{"compound": "unmodified silver (111)", "system": "ordered monolayer of the thiol C6HF5S (R-SH → RS* + ½ H2, R = pentafluorophenyl), grafting density 3.47 molecules/nm², 2 per simulation cell", "method": "BEEF-vdW on rev-vdW-DF2 geometries", "remark": "not checked against measurements", "substrate work function before coating [eV]": 4.65}
{"compound": "unmodified iridium (111)", "system": "ordered monolayer of the phosphonic acid C18H39O3P (R-PO(OH)2 → RPO3H* + ½ H2, R = octadecyl), grafting density 4.49 molecules/nm², 2 per simulation cell", "method": "rev-vdW-DF2", "remark": "not checked against measurements", "substrate work function before coating [eV]": 5.79}
{"compound": "unmodified copper (100)", "system": "ordered monolayer of the carboxylic acid C8H8O2 (R-COOH → RCOO* + ½ H2, R = benzyl), grafting density 4.51 molecules/nm², 2 per simulation cell", "method": "optB88-vdW on rev-vdW-DF2 geometries", "remark": "not checked against measurements; noisy by about 0.05 eV", "substrate work function before coating [eV]": 4.83}
{"compound": "unmodified aluminum (111)", "system": "ordered monolayer of the amine C4H11N (R-NH2 → RNH2*, R = butyl), grafting density 3.63 molecules/nm², 1 per simulation cell", "method": "r2SCAN+rVV10 on rev-vdW-DF2 geometries", "remark": "not checked against measurements", "substrate work function before coating [eV]": 4.17}
{"compound": "unmodified ruthenium (10-10)", "system": "ordered monolayer of the thiol C12H26S (R-SH → RS* + ½ H2, R = dodecyl), grafting density 4.36 molecules/nm², 1 per simulation cell", "method": "optB88-vdW on rev-vdW-DF2 geometries", "remark": "not checked against measurements; noisy by about 0.05 eV", "substrate work function before coating [eV]": 5.05}
{"compound": "bare Ti(0001)", "system": "ordered monolayer of the thiol C6H6S (R-SH → RS* + ½ H2, R = phenyl), 3.85 molecules per nm², 2 per cell", "method": "rev-vdW-DF2", "remark": "not checked against measurements; r2SCAN+rVV10's magnetism here may be an artefact", "substrate work function before coating [eV]": 4.58}
{"compound": "unfunctionalized RuO2(110)", "system": "ordered monolayer of the alcohol C12H26O (R-OH → RO* + H*, R = dodecyl, H* on a surface anion), grafting density 2.55 molecules/nm², 1 per simulation cell", "method": "rev-vdW-DF2", "remark": "not checked against measurements; r2SCAN+rVV10's magnetism here may be an artefact", "substrate work function before coating [eV]": 5.70}
{"compound": "bare WC(0001), ending in W", "system": "ordered monolayer of the amine C4H11N (R-NH2 → RNH2*, R = butyl), 3.9 molecules per nm², 2 per cell", "method": "optB88-vdW on rev-vdW-DF2 geometries", "remark": "not checked against measurements; noisy by about 0.05 eV", "substrate work function before coating [eV]": 5.10}
{"compound": "unmodified rhodium (111)", "system": "ordered monolayer of the phosphonic acid C11H25O3P (R-PO(OH)2 → RPO3H* + ½ H2, R = undecyl), grafting density 3.22 molecules/nm², 1 per simulation cell", "method": "optB88-vdW on rev-vdW-DF2 geometries", "remark": "not checked against measurements; noisy by about 0.05 eV", "substrate work function before coating [eV]": 5.47}
{"compound": "unmodified platinum (111)", "system": "ordered monolayer of the thiol C10H5F17S (R-SH → RS* + ½ H2, R = 1H,1H,2H,2H-perfluorodecyl), grafting density 2.5 molecules/nm², 1 per simulation cell", "method": "optB88-vdW on rev-vdW-DF2 geometries", "remark": "not checked against measurements; noisy by about 0.05 eV", "substrate work function before coating [eV]": 6.00}
{"compound": "unmodified gold (111)", "system": "ordered monolayer of the amine C18H39N (R-NH2 → RNH2*, R = octadecyl), grafting density 3.92 molecules/nm², 2 per simulation cell", "method": "r2SCAN+rVV10 on rev-vdW-DF2 geometries", "remark": "not checked against measurements; without the herringbone reconstruction", "substrate work function before coating [eV]": 5.30}
{"compound": "unfunctionalized TiC(100)", "system": "ordered monolayer of the thiol C4H10S (R-SH → RS* + ½ H2, R = butyl), grafting density 4.29 molecules/nm², 2 per simulation cell", "method": "optB88-vdW on rev-vdW-DF2 geometries", "remark": "not checked against measurements; noisy by about 0.05 eV", "substrate work function before coating [eV]": 4.70}